Calculated properties

compound; space group; case; method; remark; surface formation energy [J/m^2]
MgZnO2; R3m; (11-20) surface, 4.8 Å film; GGA-PBE; doubtful: it includes the strain energy of another functional's geometry; 1.2
marcasite FeTe2; Pnnm; (010) surface, 15.4 Å film; GGA-PBE; doubtful: it includes the strain energy of another functional's geometry; 0.8
WC-type MoN; P-6m2; (11-20) surface, 4.3 Å film; DFT-LDA; doubtful: it includes the strain energy of another functional's geometry; 2.7
MoGeSi; Fdd2; (010) surface, 4.4 Å film; r2SCAN+rVV10; doubtful: it includes the strain energy of another functional's geometry; 2.0
InAl2As3; P3m1; (11-20) surface, 6.2 Å film; PET-OMat-S (machine-learned potential); -; 0.6
HfMoP2; Imm2; (010) surface, 8.6 Å film; DFT-LDA; doubtful: it includes the strain energy of another functional's geometry; 2.7
gallium aluminum arsenide (Ga2AlAs3); P3m1; (11-20) surface, 6.1 Å film; DFT-LDA; doubtful: it includes the strain energy of another functional's geometry; 0.9
AgGaAsBr; Cc; (010) surface, 4.2 Å film; SevenNet-0 (machine-learned potential); -; 0.1
AgCuAs2S2; Pmn21; (100) surface, 5.8 Å film; r²SCAN; doubtful: it includes the strain energy of another functional's geometry; 0.3
CsCl-type CsBr; -; (110) surface, 15.0 Å film; SevenNet-0 (machine-learned potential); -; 0.1
AlNO4; P21; (100) surface, 11.6 Å film; GGA-PBEsol; -; -0.5
FeCo3 intermetallic; Pm-3m; (111) surface, 6.0 Å film; r²SCAN; -; 2.5